Simulation summary

Crystal & Case & Theory & Remark & Stable charge with the Fermi level at the VBM of 4H-SiC [e] & Stable charge with the Fermi level at the CBM of 4H-SiC [e] \\
\hline
near-interface C dangling bond with three Si back-bonds at SiO2 on both polar faces of 4H-SiC, in model 2 & 1.0 Å deep in 4H-SiC, interface 2, C-face (000-1) 4H-SiC/SiO2 & TASK & one site in one model; shallow levels aren't counted & 0.00 & -1 \\